First-principles data

Within r2SCAN on r2SCAN+rVV10 geometries, a C atom (in a molecule with no bond to the surface; bonded to 3 H and N; one of 4 alike) of intact adsorbed SiMe2(NMe2)2 on amorphous SiO2 with 4.1 OH per nm² (coverage 0.69 per nm²) (remark: one small patch, and a learned potential made the glass; the surface is metastable, as it has a lower form) is found to have a ground-state QTAIM charge of C of 0.33 e, an atoms-in-molecules (AIM) charge on C with the core vacancy present and its charge counted of -0.78 e, a Bader electrons gained by the adsorbate upon core-hole creation (overestimates the charge transfer) of 0.07 and a spread of initial-state C 1s binding-energy shifts over like sites (maximum minus minimum) of 0.29 eV.